Simulation summary

Formula  Symmetry  System  Method  Remark  Result
BaRuRhP2  I-4m2, No. 119  (100) surface plane, 7.9 Å thick film  HSE  -  density of states within about 0.2 eV of the Fermi energy 0.369 states/eV per atom
TaNbNi  Fmmm, No. 69  -  PET-OMat-S (machine-learned potential)  -  G_Hill 64.11 GPa; Young's modulus (Voigt–Reuss–Hill average) 173.2 GPa; Poisson's ratio (Hill) 0.351; aggregate compressional wave velocity V_P 4.884 km/s; polycrystalline transverse sound velocity 2.339 km/s; Θ_D (elastic) 312.7 K
NaMgIrH6  F-43m, No. 216  -  B3PW91  -  theoretical largest energy gap near the Fermi level 5.060 eV; theoretical energy gap between occupied and unoccupied states 5.060 eV
Ir2CuAl4  R-3m, No. 166  (10-11) surface plane, 10.8 Å thick film  r²SCAN  -  mean nearest-neighbour distance 2.461 Å; separation of the film's two opposite outermost atomic planes 9.829 Å; shortest nearest-neighbor distance 2.369 Å
Ta2RuPt  I4/mmm, No. 139  neutral platinum-on-tantalum antisite defect, 32-atom supercell  r2SCAN+SOC  -  density of states within about 0.4 eV of the Fermi energy 0.636 states/eV per atom
TiNiAl5  R3m, No. 160  cadmium at the aluminum position (site 5 of 5), 1 in every 20 substituted  r²SCAN  -  unit cell dimension a 2.856 Å; lattice constant c 45.49 Å; average bond length at the dopant site (12 nearest neighbors) 2.866 Å; ΔV_atom/V_atom 1.259 %
Cd2Zn3S4Se  Imm2  (010) surface, 7.9 Å film  HSE  -  E_vac − E_VBM 6.17 eV
Cu2HfSSe2  P-1, No. 2  -  DD-r2SCANH+SOC  -  theoretical largest energy gap near the Fermi level 1.316 eV; theoretical energy gap between occupied and unoccupied states 1.316 eV
LaRh2CoGa4  R-3m, No. 166  (11-20) surface plane, 10.4 Å thick film  HSE  -  vacuum work function 4.04 eV
cubic perovskite SrTiO3  -  zirconium at the strontium position, 1 in every 8 substituted  r²SCAN  doubtful: the moment doesn't fit the electron count, so bands are partly filled on this k-mesh  total spin magnetic moment of the cell 0.667 Bohr magnetons; maximum local spin moment 0.390 Bohr magnetons
Fe3C-type Pt3Si  -  (100) surface plane, 5.5 Å thick film  HSEsol  -  vacuum work function 5.06 eV
CaMg2Cu2  C2/m  (010) surface, 8.1 Å film  HSE  doubtful: it includes the strain energy of another functional's geometry  surface energy per unit area 0.84 J/m^2
TiAl2  Pmmn, No. 59  (001) surface plane, 8.4 Å thick film  LDA  -  density of states within about 0.2 eV of the Fermi energy 0.873 states/eV per atom
PdAu2In6  Immm, No. 71  (001) surface plane, 6.9 Å thick film  PET-MAD-S 1.6 (machine-learned potential)  -  surface energy per unit area 0.72 J/m^2
La3TiBi5  P63/mcm  K substituting for La, 1 in 12  HSE12  doubtful  density of states within about 0.4 eV of the Fermi energy 0.279 states/eV per atom
NaSrAs  F-43m  (110) surface, 7.6 Å film  revTPSS  doubtful: it includes the strain energy of another functional's geometry  surface energy per unit area 0.55 J/m^2
TlSe-type TlInTe2  -  (101) surface plane, 5.4 Å thick film  LDA  -  E_vac − E_VBM 5.06 eV
HfZrTa2Se8  Cm  W substituting for Ta (site 2 of 2), 1 in 4  rVV10  -  density of states within about 0.4 eV of the Fermi energy 0.401 states/eV per atom
tetragonal zircon BiVO4  I4_1/amd, No. 141  indium at the vanadium position, 1 in every 6 substituted  SCAN+rVV10  doubtful: it includes the strain energy of another functional's geometry  substitution energy 7.89 eV
MgCdZn5O7  R3m, No. 160  neutral copper at an interstitial site, 42-atom supercell, referenced to the pure elements  HSE  doubtful: it includes the strain energy of another functional's geometry  E_f 2.80 eV
HfTiGe  P31m  -  HSE  -  density of states within about 0.4 eV of the Fermi energy 0.416 states/eV per atom
B2 GdAl  -  (110) surface plane, 5.1 Å thick film  r2SCAN+SOC  -  vacuum work function 3.07 eV
K2NiF4-type Ba2ZrO4  -  sodium at the barium position, 1 in every 10 substituted  HSE  -  theoretical largest energy gap near the Fermi level 4.446 eV; theoretical energy gap between occupied and unoccupied states 0.000 eV; maximum local spin moment 0.072 Bohr magnetons
NaCrSe2  R3m  (11-20) surface, 9.3 Å film  r2SCAN+rVV10  -  theoretical E_gap 0.24 eV